{"formula": "cubic HfN", "sg": "Fm-3m", "case": "random substitution of hafnium by tungsten, 24% of Hf sites, equivalent to 12.0 per 100 total lattice sites", "xc": "PBEsol", "minimum W–W nearest-neighbor distance [Å]": 2.69, "smallest separation between any tungsten atom and its nearest hafnium neighbour [Å]": 2.83, "smallest separation between any tungsten atom and its nearest nitrogen neighbour [Å]": 2.04, "minimum Hf–Hf nearest-neighbor distance [Å]": 3.00, "smallest separation between any hafnium atom and its nearest nitrogen neighbour [Å]": 2.10, "minimum N–N nearest-neighbor distance [Å]": 2.76}